First-principles data

Q: What does DFT (LDA) give for B2 N1 P1 (space group P-6m2, #187)?
A: The average electron effective mass is 0.09 mₑ.

Task: estimate the DFT (r2SCAN) result for In3 N8 Sc5 (space group P3m1, #156) (at the lattice parameters of In3Ga5N8).
Answer: average electron effective mass 0.34 mₑ

Q: What does DFT (PBEsol) give for Mg5 S1 Se2 Te2 (space group Imm2, #44)?
A: The average electron effective mass is 0.21 mₑ.

Q: What does DFT (PBE) give for Ba1 Hf1 O6 Pb1 Sr1 (space group Pmm2, #25)?
A: The average electron effective mass is 0.28 mₑ.

Task: estimate the DFT (PBEsol) result for HfWO5 (space group I4mm).
Answer: average electron effective mass 0.44 mₑ

Task: estimate the DFT (PBEsol) result for Al1 In1 N3 Sc1 (space group Cm, #8).
Answer: average electron effective mass 0.30 mₑ

Q: What does PBE+D3(BJ) give for In2 S1 Se1 (space group P63mc, #186)?
A: The average electron effective mass is 0.11 mₑ.

Task: estimate the PBE+D3(BJ) result for antimony selenide (space group Pnma, #62) (remark: doubtful: the k-points may have missed a band edge, or a crossing of bands).
Answer: average electron effective mass 0.50 mₑ
As measured, it has an electron mass of 2.2 m_e.

Task: estimate the DFT (PBE) result for Al1 Ga1 O3 (space group R3c, #161) ((0001) in-plane biaxial strain of -0.5%).
Answer: average electron effective mass 0.35 mₑ

Q: What does DFT (PBE) give for Ca1 Ga4 O7 (space group C2/c, #15) (+2% biaxial strain in (001), no Poisson relaxation)?
A: The average electron effective mass is 0.35 mₑ.

Q: What does DFT (LDA) give for Ge1 O8 Sn1 Zr2 (space group Cmm2, #35)?
A: The average electron effective mass is 0.68 mₑ.

Task: estimate the DFT (PBE) result for O6 Sr2 Ti1 Zr1 (space group P4/mbm, #127).
Answer: average electron effective mass 0.68 mₑ